First-principles data

AuI (space group P42/ncm); r2SCAN+rVV10; theoretical band gap 1.58 eV